Relaxed structures from a DFT study of interstitial H near the interface of HfO2/SiO2 on Si(110)

They can include metastable forms and reference structures, such as a clean host or a free molecule. Learned potentials proposed many of the starting structures, and made any amorphous part.

A periodic cell (H9Hf68O260Si244, charge +1), relaxed in HSE06:
581
Lattice="10.8885 11.549 0 -10.8885 11.549 0 -0.6497 0.8591 35.8661" pbc="T T T"
Si 2.398 5.858 0.189
Si 2.398 17.405 0.19
Si -2.872 6.002 0.293
Si 1.174 7.911 0.332
Si -4.179 7.976 0.273
Si 6.711 7.976 0.272
Si -8.344 9.862 0.26
Si 2.545 9.861 0.258
Si -2.987 10.038 0.345
Si 7.902 10.038 0.344
Si -2.87 17.549 0.295
Si 1.175 19.459 0.333
Si -4.125 15.511 0.363
Si 6.763 15.512 0.362
Si -4.388 11.93 0.533
Si 6.5 11.93 0.533
Si -2.782 13.598 0.529
Si 8.107 13.599 0.526
Si -8.301 13.687 0.477
Si 2.587 13.686 0.478
Si 1.111 3.943 0.551
Si -9.654 11.775 0.569
Si 1.234 11.774 0.57
Si 1.11 15.492 0.553
Si 3.927 5.965 2.091
Si 3.926 17.514 2.092
Si -5.585 7.909 2.192
Si 5.305 7.909 2.191
Si -7.001 9.8 2.231
Si 3.888 9.8 2.23
Si -1.553 5.982 2.282
Si -0.17 7.92 2.292
Si -1.561 9.856 2.274
Si -5.538 15.619 2.28
Si 5.35 15.619 2.279
Si -1.552 17.53 2.284
Si -0.17 19.468 2.292
Si -1.56 21.405 2.272
Si -1.45 2.1 2.425
Si -5.71 11.756 2.408
Si 5.178 11.756 2.407
Si -1.45 13.648 2.43
Si -6.957 13.729 2.384
Si 3.931 13.728 2.385
Si -0.123 0.172 2.457
Si -0.196 4.059 2.453
Si -0.123 11.721 2.458
Si -0.196 15.607 2.456
Si 2.589 5.991 4.117
Si 2.587 17.539 4.117
Si -2.885 5.999 4.212
Si -4.273 7.897 4.166
Si 1.187 7.894 4.212
Si 6.617 7.896 4.165
Si -8.324 9.797 4.202
Si -2.898 9.812 4.212
Si 2.565 9.797 4.201
Si 7.991 9.812 4.211
Si -4.25 11.737 4.245
Si 6.638 11.737 4.245
Si -4.23 15.623 4.229
Si 6.658 15.624 4.228
Si -2.884 17.548 4.214
Si 1.187 19.443 4.213
Si 1.206 4.093 4.309
Si -9.642 11.737 4.309
Si 1.246 11.736 4.31
Si -8.35 13.71 4.27
Si -2.908 13.671 4.263
Si 2.538 13.709 4.271
Si 7.98 13.672 4.257
Si 1.206 15.641 4.312
Si -1.532 5.992 6.138
Si 3.913 5.983 6.093
Si -5.613 7.895 6.098
Si -0.153 7.897 6.149
Si 5.277 7.895 6.096
Si -6.956 9.817 6.127
Si -1.533 9.813 6.142
Si 3.933 9.816 6.127
Si -5.613 11.752 6.147
Si 5.275 11.751 6.147
Si -5.606 15.615 6.133
Si 5.28 15.616 6.132
Si -1.531 17.539 6.14
Si 3.911 17.532 6.093
Si -0.154 19.446 6.15
Si -1.532 21.363 6.141
Si -1.524 2.134 6.171
Si -0.17 4.072 6.216
Si -0.172 11.745 6.161
Si 10.716 11.746 6.159
Si -6.957 13.689 6.155
Si -1.525 13.681 6.179
Si 3.931 13.688 6.157
Si -0.17 15.619 6.22
Si -2.907 5.99 8.037
Si -4.284 7.896 8.028
Si 6.608 7.894 8.025
Si -9.665 11.75 8.024
Si 1.222 11.748 8.028
Si -2.904 17.537 8.039
Si 1.208 4.058 8.132
Si 2.577 5.972 8.061
Si 1.226 7.908 8.056
Si -8.31 9.829 8.061
Si -2.918 9.813 8.059
Si 2.578 9.828 8.061
Si 7.971 9.813 8.058
Si -4.26 11.757 8.062
Si 6.629 11.757 8.062
Si -8.32 13.687 8.069
Si -2.893 13.683 8.105
Si 2.568 13.684 8.072
Si 7.993 13.686 8.091
Si -4.254 15.605 8.057
Si 1.206 15.604 8.138
Si 6.631 15.608 8.056
Si 2.571 17.52 8.06
Si 1.225 19.458 8.057
Si -1.48 6.008 9.896
Si -5.651 7.893 9.947
Si 5.244 7.894 9.945
Si -0.195 11.733 9.865
Si -1.478 17.55 9.899
Si -0.194 23.283 9.861
Si -1.484 2.132 9.989
Si 3.913 5.938 10.025
Si -0.141 7.926 9.96
Si -6.985 9.834 10.024
Si -1.541 9.822 9.967
Si 3.904 9.83 10.025
Si -5.626 11.759 9.972
Si 5.259 11.756 9.971
Si -6.998 13.693 10.014
Si -1.488 13.676 10.012
Si 3.886 13.691 10.02
Si -5.586 15.583 9.997
Si 5.291 15.588 9.991
Si 3.903 17.49 10.024
Si -0.142 19.47 9.962
Si -1.537 21.37 9.964
Si -0.167 4.083 10.055
Si -0.166 15.625 10.066
Si -9.762 11.742 11.74
Si -2.812 6.014 11.781
Si -4.199 7.89 11.774
Si 6.702 7.886 11.768
Si 1.115 11.735 11.752
Si -4.224 11.777 11.844
Si 6.666 11.768 11.841
Si -8.518 13.727 11.842
Si 2.36 13.721 11.847
Si -4.04 15.574 11.792
Si 6.836 15.594 11.784
Si -2.811 17.55 11.783
Si 1.238 7.874 11.868
Si -2.865 9.831 11.925
Si 8.04 9.829 11.929
Si 8.075 13.626 11.923
Si 1.233 19.417 11.874
Si 2.542 5.948 11.979
Si -8.378 9.845 11.96
Si 2.515 9.849 11.962
Si -2.785 13.612 11.975
Si 2.537 17.491 11.983
Si 1.028 4.077 12.103
Si 1.023 15.622 12.12
Si -5.517 15.655 13.52
Si 5.368 15.657 13.521
Si -5.739 11.99 13.595
Si 5.146 11.991 13.588
Si -7.053 13.9 13.591
Si 3.83 13.902 13.59
Si -5.52 8.012 13.673
Si 5.378 8.008 13.661
Si -6.801 9.931 13.728
Si 4.095 9.925 13.734
Si -0.144 11.708 13.697
Si -0.15 23.3 13.669
Si -1.621 6.01 13.782
Si 4.067 6.007 13.79
Si -0.088 7.792 13.768
Si -1.417 9.69 13.826
Si -1.627 17.537 13.787
Si 4.063 17.557 13.795
Si -0.09 19.314 13.78
Si -1.385 21.249 13.831
Si -1.695 1.934 14.022
Si -0.457 4.011 14.102
Si -1.673 13.448 14.106
Si -0.452 15.54 14.137
O 1.215 11.836 14.675
O -9.714 12.006 14.688
H -2.605 6.203 14.883
O 6.359 8.337 14.943
H -5.027 12.232 14.851
H 5.853 12.252 14.851
H -2.61 17.751 14.886
O -4.564 8.344 14.966
O -7.595 14.336 15.122
O 3.293 14.333 15.122
O 0.818 7.805 15.173
O -5.254 15.513 15.188
O 5.633 15.504 15.19
O 0.816 19.262 15.191
O 3.51 5.481 15.284
O -2.158 9.328 15.262
O 8.213 13.044 15.336
O 3.51 17.027 15.289
O -2.149 20.945 15.274
O -7.076 9.734 15.355
O 3.872 9.721 15.366
O -2.642 13.026 15.4
O 0.229 4.22 15.619
O 0.24 15.783 15.645
Si -6.776 15.587 15.833
Si 4.109 15.584 15.837
Si -3.63 9.234 15.927
Si 7.269 9.219 15.921
O -4.045 10.796 16.111
O 6.824 10.779 16.151
Si -9.647 11.513 16.202
Si 1.233 11.519 16.245
O 0.458 21.654 16.215
O 0.41 10.138 16.404
Si 7.505 12.19 16.514
Si 0.923 20.135 16.53
Si 0.914 8.609 16.559
Si -3.267 12.134 16.625
Si -7.467 9.917 16.886
Si 3.434 9.902 16.885
O 2.679 11.335 16.93
O -8.227 11.36 16.924
O 0.496 12.69 17.012
H 9.697 12.048 17.15
O -10.533 12.496 17.119
Si -0.148 4.48 17.155
O 2.416 8.664 17.161
Si -0.127 16.055 17.181
O 2.401 20.227 17.177
O -1.513 5.339 17.339
O -3.715 8.498 17.348
O 7.2 8.486 17.34
O -6.837 15.469 17.423
O 4.049 15.466 17.427
O -1.479 16.942 17.352
O 8.822 11.767 17.522
O -4.341 12.967 17.533
O 6.514 12.982 17.506
O -2.098 11.643 17.637
O -0.035 7.989 17.68
O -0.082 19.654 17.674
O -0.461 3.109 17.951
O 1.028 5.218 17.979
O -0.459 14.723 18.027
O 1.058 16.824 17.978
O -6.394 9.937 18.092
O 4.513 9.907 18.095
Si 0.472 1.906 18.427
Si 0.474 13.476 18.396
O -3.851 5.879 18.632
O -3.825 17.44 18.631
Si -2.263 5.741 18.69
Si -2.235 17.305 18.708
O -8.949 13.804 18.978
O 1.93 13.858 19.005
O -1.913 7.315 19.133
Si -4.354 13.349 19.114
Si 6.493 13.364 19.1
Hf -4.038 7.935 19.173
Si -0.409 7.973 19.227
O -1.902 18.884 19.165
Hf -4.041 19.468 19.167
Si -0.415 19.575 19.23
O -3.567 14.716 19.35
O 7.303 14.712 19.325
Hf -7.207 15.265 19.34
Hf 3.635 15.27 19.339
Hf -1.759 11.117 19.487
Si 1.224 5.494 19.586
Si 4.218 9.466 19.647
Hf 9.088 11.126 19.577
O -0.109 12.562 19.636
Si 1.25 17.119 19.581
O -0.163 1.038 19.668
O -6.115 7.928 19.665
O 4.776 7.895 19.657
Si -6.663 9.503 19.653
O 4.995 13.606 19.734
O 2.806 5.529 19.812
O 7.714 9.641 19.84
O -5.859 13.605 19.758
O 2.835 17.14 19.817
O -3.168 9.616 19.878
O 7.245 12.147 19.916
O 0.559 6.931 19.984
O -0.508 9.41 19.962
O -3.604 12.161 19.974
O 0.6 18.568 19.959
O -0.528 21.013 19.974
O -1.908 4.981 20.074
O -8.151 9.819 20.142
O 2.736 9.793 20.133
O -1.889 16.537 20.087
O 0.545 4.317 20.457
O 0.58 15.95 20.458
O -5.861 16.348 20.486
O 5.005 16.325 20.501
Hf -3.907 4.555 20.714
O 5.236 10.104 20.728
O -5.645 10.151 20.72
Hf -3.886 16.1 20.727
O -4.202 6.715 21.005
O -4.172 18.277 21.006
Hf -9.278 13.012 21.091
Hf 1.613 12.998 21.064
O -7.885 14.485 21.109
O 2.993 14.497 21.124
Hf 4.512 6.652 21.442
Hf 4.474 18.193 21.409
O -1.842 11.266 21.526
O 9.011 11.302 21.524
Hf -3.965 10.764 21.602
Hf 6.876 10.753 21.621
O -7.723 12.033 21.82
O 3.18 12.029 21.791
Hf -0.802 4.696 21.916
Hf -0.781 16.174 21.921
O 3.111 7.972 22.027
O -10.183 11.202 21.991
O 0.731 11.194 21.984
Hf -6.295 13.651 21.988
Hf 4.578 13.666 21.989
O 6.387 14.604 22.045
O 3.076 19.517 22.019
O -1.352 7.415 22.099
Hf 2.493 9.995 22.146
O -4.501 14.623 22.069
O -1.323 19.032 22.122
Hf -0.898 9.409 22.227
Hf -8.399 9.997 22.156
Hf -0.876 20.997 22.263
O -2.836 5.024 22.512
O -2.789 16.585 22.509
O -3.093 9.196 22.586
O -5.229 12.008 22.627
O 5.651 12.01 22.625
O -3.106 20.763 22.565
O -1.423 2.919 22.714
O -1.451 14.405 22.693
O 1.028 2.157 22.84
O 3.421 5.579 22.792
Hf -3.172 7.116 22.813
O 1.008 13.707 22.809
O 3.391 17.129 22.79
Hf -3.133 18.67 22.811
O 0.953 8.77 22.928
O 0.55 5.548 22.959
O 0.507 17.093 22.985
O 0.955 20.344 22.971
O -5.294 7.397 23.096
O 5.628 7.399 23.105
Hf -0.746 12.409 23.233
Hf -0.745 0.916 23.276
Hf 1.795 6.975 23.452
Hf 1.776 18.518 23.454
O -7.128 14.446 23.72
O 3.753 14.448 23.717
Hf 7.571 14.485 23.747
O -7.103 10.013 23.766
O 3.793 10.018 23.763
Hf -3.312 14.429 23.759
O -1.088 10.473 23.884
O -2.658 12.5 23.876
O 8.233 12.567 23.868
O -1.119 22.069 23.895
O -4.905 16.228 24.454
O 5.977 16.233 24.451
Hf -6.867 16.395 24.542
Hf 4.011 16.401 24.537
Hf -6.007 8.484 24.63
Hf 4.891 8.49 24.631
O -4.605 10.113 24.624
O 6.293 10.129 24.624
Hf -5.919 11.667 24.583
Hf 4.967 11.682 24.588
O -2.558 6.708 24.748
Hf 1.906 13.848 24.737
O 3.351 7.108 24.828
O -4.834 13.408 24.805
O 6.05 13.423 24.801
Hf -8.963 13.853 24.754
O -2.553 18.26 24.75
O 3.332 18.652 24.826
O -10.688 12.718 25.027
O 0.201 12.694 25.001
O 2.099 4.282 25.275
O 0.7 6.793 25.35
O -7.753 12.325 25.262
O 3.13 12.332 25.254
O 2.09 15.829 25.266
Hf -2.608 10.522 25.41
Hf 8.271 10.527 25.442
O 0.692 18.345 25.358
O -2.937 15.055 25.646
O -2.943 3.525 25.652
Hf -3.742 5.444 26.025
O -5.03 7.082 26
O -1.201 9.182 25.99
Hf -3.737 16.985 26.016
O -5.018 18.63 26.002
O -1.21 20.733 25.98
Hf -1.082 7.311 26.112
Hf -1.087 18.86 26.12
O -1.982 12.008 26.465
O 8.907 12.022 26.473
O -6.382 9.228 26.598
O 4.515 9.226 26.594
O -5.634 11.802 26.64
O 5.247 11.802 26.638
O 3.9 5.414 26.66
Hf 6.44 13.896 26.747
O 3.894 16.963 26.657
Hf 1.757 5.679 26.817
Hf -4.448 13.886 26.752
Hf 1.755 17.224 26.812
O -9.279 13.601 26.897
O 1.599 13.602 26.882
O -3.529 9.853 27.076
O 7.359 9.859 27.103
Hf -10.977 12.079 27.069
Hf -0.092 12.069 27.05
O -6.478 14.112 27.209
O 4.41 14.113 27.209
O -2.3 6.131 27.326
O -2.301 17.674 27.326
O -9.151 10.838 27.384
O 1.739 10.836 27.375
Hf -7.633 12.349 27.424
Hf 3.248 12.355 27.416
O -4.653 15.817 27.41
O 6.23 15.822 27.416
Hf -6.433 7.338 27.471
Hf 4.465 7.334 27.467
O 0.153 4.672 27.579
O 2.453 7.545 27.605
O 0.146 16.226 27.576
O 2.444 19.092 27.609
Hf -5.172 10.205 27.924
Hf 5.703 10.21 27.932
O -0.11 7.406 27.97
O -0.125 18.967 27.98
Hf 1.122 9.039 28.274
Hf 1.119 20.59 28.281
Hf -6.481 15.735 28.436
Hf 4.399 15.735 28.436
O -0.416 1.768 28.494
O 2.468 4.558 28.481
O -0.489 10.456 28.485
O -4.054 13.172 28.516
O 6.837 13.165 28.507
O -0.422 13.309 28.477
O 2.46 16.103 28.474
O -0.494 22.009 28.488
Hf 1.047 3.053 28.718
Hf 1.034 14.599 28.706
O -5.546 8.503 28.941
O 5.333 8.507 28.944
Hf -1.116 5.674 28.988
O -6.595 11.436 29.019
O 4.281 11.439 29.015
Hf -1.12 17.224 28.991
O -5.976 17.613 29.035
O 4.899 17.613 29.037
O -8.247 13.382 29.272
O 2.632 13.385 29.263
O -2.63 4.624 29.734
O -2.831 11.296 29.674
O 8.056 11.294 29.686
O -2.633 16.173 29.738
Si -1.363 10.65 29.849
Si -1.364 22.2 29.855
Si -3.568 12.704 29.972
Si 7.315 12.704 29.968
O 0.197 4.349 30.142
O 1.746 8.955 30.076
O 0.193 15.893 30.138
O 1.747 20.506 30.081
O -6.202 14.843 30.329
O 4.678 14.845 30.329
O -1.651 9.184 30.358
O -1.64 20.734 30.367
O -1.16 6.753 30.641
Hf -5.53 7.225 30.647
Hf 5.359 7.225 30.647
Hf -6.778 12.688 30.601
Hf 4.101 12.692 30.597
O -2.55 13.746 30.636
O 8.331 13.747 30.634
O -1.163 18.299 30.647
O -0.457 11.496 30.875
O -4.853 12.453 30.907
O 6.025 12.456 30.897
O -0.452 23.048 30.875
O -3.666 7.572 31.034
O -3.667 19.129 31.03
Si -2.717 3.746 31.077
Si -2.715 15.294 31.081
Si -2.105 7.913 31.215
Si -2.105 19.463 31.219
O -6.898 8.397 31.387
O 3.989 8.394 31.387
Si 2.396 8.487 31.501
Si 2.399 20.038 31.504
O 0.429 2.324 31.645
O 0.428 13.87 31.645
Si 0.052 3.905 31.714
Si 0.053 15.452 31.712
Si -5.692 15.596 31.728
Si 5.192 15.598 31.727
O -6.047 17.143 31.711
O 4.837 17.145 31.712
O 1.792 7.046 31.919
O -4.096 15.451 31.889
O 6.788 15.455 31.883
O 1.795 18.596 31.92
O -1.499 4.088 32.112
O -7.586 11.777 32.134
O 3.297 11.78 32.131
Si -11.102 12.455 32.138
Si -0.217 12.453 32.137
O -1.496 15.636 32.114
O 1.102 4.666 32.671
O 1.993 9.521 32.66
O 1.105 16.215 32.666
O 1.995 21.069 32.664
O -1.899 8.327 32.764
O -6.459 14.659 32.829
O 4.429 14.66 32.829
O -1.905 19.872 32.769
O -1.6 12.662 32.94
O 9.291 12.663 32.939
Si -8.602 11.03 33.146
Si 2.283 11.03 33.144
O -10.016 11.798 33.115
O 0.868 11.795 33.115
Si 1.287 6.202 33.19
Si 1.288 17.75 33.188
O -0.182 6.624 33.679
O -0.18 18.171 33.677
Si -1.31 7.679 34.097
Si -1.309 19.225 34.099
O 2.27 6.419 34.48
Si -1.923 12.7 34.515
Si 8.966 12.701 34.514
Si -6.529 14.615 34.459
Si 4.359 14.615 34.459
O 2.27 17.965 34.48
O -8.142 10.934 34.708
O 2.745 10.934 34.705
O -2.47 6.892 34.895
H -5.73 8.805 34.947
H 5.161 8.803 34.946
O -2.713 11.335 34.907
O 8.175 11.335 34.905
O -2.737 14.042 34.937
O 8.151 14.042 34.934
O -8.07 14.625 34.941
O 2.818 14.625 34.942
O -2.466 18.435 34.9
O -0.63 8.83 35.008
O -5.848 13.248 35.013
O 5.039 13.248 35.013
O -5.766 15.962 34.96
O 5.122 15.963 34.96
O -0.629 20.377 35.008
O -0.507 1.248 35.243
O -0.507 12.796 35.243
H -0.484 4.629 35.281
H -0.485 16.177 35.283
